Simulation summary

Gd2Cr15Fe2 [R-3m]; PBE+U; net moment: 1.00 μB/atom
TiWCo5RhAl4 [Pmmm]; optPBE-vdW; net moment: 0.22 μB/atom
hexagonal AlC$_2$Cr$_2$Mo [P6$_3$/mmc, No. 194]; DFT-PBEsol; net moment: 0.24 μB/atom
ZrAlFe3Co [R3m]; DFT (r2SCAN) (remark: not the ground state; doubtful); net moment: 0.00 μB/atom
rhombohedral MgNi$_9$Y$_2$ [R3m, No. 160], (10$\bar{1}$0)-plane biaxial strain: -1.5%; DFT (r2SCAN); net moment: 0.22 μB/atom
trigonal Mo$_3$S$_5$Te$_3$Zr [P3m1, No. 156]; r2SCAN+D3(BJ); net moment: 0.07 μB/atom
ReFe2Si3 [Cmmm], on the lattice of MnFe2Si3; DFT-PBEsol; net moment: 0.42 μB/atom
monoclinic CoFe$_3$Ni$_2$ [C2/m, No. 12]; DFT-PBEsol; net moment: 1.69 μB/atom
hexagonal FeGe$_2$Mg$_6$ [P$\bar{6}$2m, No. 189]; DFT (LDA); net moment: 0.16 μB/atom
monoclinic CrN$_4$NbTi$_2$ [Cm, No. 8], ↑↑↓; BLYP; net moment: 0.09 μB/atom
orthorhombic Al$_3$Co$_2$Ir$_2$Pt [Pmm2, No. 25], with the lattice vectors of Co$_2$PtNi$_2$Al$_3$; MS-PBEl; net moment: 0.14 μB/atom
Ti2FeNi9 [P4/mmm]; DFT-PBEsol; net moment: 0.40 μB/atom